Computed values

A neutral Ir vacancy defect (Vac_Ir) in SrCa2Ir in No. 63 (24-atom supercell, elemental reference states) was studied in LDA (remark: doubtful: it includes the strain energy of another functional's geometry), where its E_form equals 0.87 eV.

Within HSE06, a neutral Sb-on-Ga antisite defect (Sb_Ga) (site 1 of 3) in In3Ga3As4Sb2 in No. 25 (24-atom supercell, elemental reference states) (remark: doubtful: it includes the strain energy of another functional's geometry) is found to have an E_form of 2.18 eV.

Within r2SCAN+rVV10, a sheet of Ag2MoBr6 in R-3 (2 layers) is found to have a cleavage energy E_cl of 0.26 J/m2.

the SbPS4(110) surface in No. 20 (thickness t = 5.4 Å) was studied in TASK, where its IP equals 6.27 eV.

Within OFR2, Pb incorporated on the As sublattice (Pb_As) in La2AsTe in No. 166 (x_Pb = 25%) is found to have a DOS within ~0.4 eV of E_F of 0.419 states/eV per atom.

Within PET-MAD-S 1.6 (machine-learned potential), the (111) surface of Fr2TaCl6 in Fm-3m (6.0 Å film) is found to have a surface energy γ of 0.13 J/m2.

A (101)-oriented film of Y3Rh2Sn (around 10 Å in thickness, indices relative to the ordered structure's axes, outermost Rh exchanged for Pt) was studied in BLYP, where its DOS within ~0.2 eV of E_F equals 0.685 states/eV per atom.

Within BLYP, the MgRhNiIn(110) surface in No. 216 (thickness t = 8.8 Å) is found to have a theoretical energy gap of 0.00 eV.

the KGaH2(001) surface in No. 63 (thickness t = 4.5 Å) was studied in HISS, where its IP equals 3.51 eV.

Within PBEsol, a neutral Ru-on-Ta antisite defect (Ru_Ta) in TaRuRh2 in No. 123 (32-atom simulation cell) is found to have a DOS within ~0.4 eV of E_F of 0.795 states/eV per atom.

The (010) surface of Pd3Au4 in Immm (7.9 Å film) was studied in r2SCAN, where its DOS within ~0.2 eV of E_F equals 0.584 states/eV per atom.

Within r2SCAN, the Mg2Au3Bi(110) surface in No. 123 (thickness t = 9.4 Å) is found to have a work function Φ of 4.12 eV.

Within DD-RSH-CAM, Cd incorporated on the vanadium sublattice (Cd_V) in MgV2O5 in No. 63 (x_Cd = 12.5%) (remark: doubtful) is found to have a theoretical widest band gap in the vicinity of the Fermi level of 3.762 eV.

A neutral Ir vacancy (site 2 of 2) in Ir3Pt in I4/mmm (32-atom cell, Pt-rich) was studied in PET-OMat-S (machine-learned potential), where its E_form equals 1.17 eV.

HfZrSe6 in P-1 was studied in rev-vdW-DF2 (remark: doubtful: it includes the strain energy of another functional's geometry), where its enthalpy of mixing ΔH_mix from the P21/m end members HfSe3 and ZrSe3 equals -0.090 meV per atom.

CaZrTeO6 in No. 149 was studied in HSE06, where its a-axis length equals 5.357 Å and its lattice constant c equals 4.975 Å.

A neutral In vacancy defect (Vac_In) (site 2 of 2) in Sc3In2Al3N8 in No. 10 (32-atom simulation cell) was studied in r2SCAN, where its average outward breathing displacement of the defect's nearest neighbours equals 0.035 Å and its maximum host-atom displacement Δr_max equals 0.123 Å.

Within HSE12s, a (0001)-oriented film of Pt3Ag2 (about 12 Å thick, with ruthenium in place of the outermost platinum) is found to have a DOS within ~0.2 eV of E_F of 0.643 states/eV per atom, a spin polarization near the Fermi level of -46.30 % and a maximum local spin moment of 2.406 μB.

Within PET-MAD-S 1.6 (machine-learned potential), Ti4C3Sb in No. 194 is found to have a compression modulus of 180 GPa.

Within r2SCAN, a neutral Rh-on-Ge antisite defect (Rh_Ge) in Ba2Rh5Ge4 in No. 69 (33-atom supercell, elemental reference states) is found to have an E_form of 1.89 eV.

Within SevenNet-0 (machine-learned potential), LiLuRhSb in No. 44 is found to have a Hill shear modulus of 20.86 GPa, an isotropic Young's modulus in the Voigt–Reuss–Hill (VRH) scheme of 58.98 GPa, an elastic tensor component C11 of 162.8 GPa, an elastic tensor component C12 of 68.68 GPa, an elastic tensor component C13 of 110.4 GPa and an elastic tensor component C33 of 121.1 GPa.

Within HISS, ZrFe4Ge2 in No. 136 is found to have a net magnetic moment μ of 1.64 μB/atom.

Within LDA, Ga3PAsSb in No. 115 is found to have a theoretical electronic gap between occupied and empty levels of 0.077 eV.

A neutral Se vacancy defect (Vac_Se) in Ac2MnO2Se2 in No. 2 (28-atom simulation cell) was studied in r2SCAN+rVV10, where its total spin magnetic moment of the cell equals 0.000 μB and its maximum local spin moment equals 4.172 μB.

Within SCAN+rVV10, K2AlGaSe4 in No. 5 is found to have an effective mass of electrons of 0.29 mₑ.

Within r2SCAN, the InAlSe2(010) surface in No. 2 (thickness t = 15.1 Å) is found to have an E_vac − E_CBM of 4.07 eV.

the Ta2NbMo8(100) surface in No. 12 (thickness t = 7.8 Å) was studied in r2SCAN+SOC, where its theoretical energy gap equals 0.00 eV.

Within r2SCAN, Zn incorporated on the Cr sublattice (Zn_Cr) in Cr2Si2O7 in No. 12 (site fraction 1/6) (remark: not the ground state) is found to have a mean dopant–neighbour distance over the 6 closest atoms of 2.220 Å and a relative change in volume per atom of -0.784 %.

Si incorporated on the P sublattice (Si_P) (site 2 of 3) in Ga4NP3 in No. 160 (site fraction 1/12) was studied in rMS-RPBEl (remark: doubtful: the moment doesn't fit the electron count, so bands are partly filled on this k-mesh), where its total spin magnetic moment of the cell equals 0.646 μB and its maximum local spin moment equals 0.103 μB.

Within r2SCAN, a neutral W vacancy defect (Vac_W) (next to 4 Mo and 4 W) in W3Mo in No. 225 (32-atom simulation cell) is found to have an average outward breathing displacement of the defect's nearest neighbours of -0.018 Å and a maximum host-atom displacement Δr_max of 0.027 Å.

Within HSE06, the Fr2PdBr6(111) surface in No. 225 (thickness t = 12.4 Å) is found to have an IP of 6.82 eV.

Hf2TaS5Te in No. 8 was studied in r2SCAN+D3(BJ), where its DOS within ~0.2 eV of E_F equals 0.316 states/eV per atom.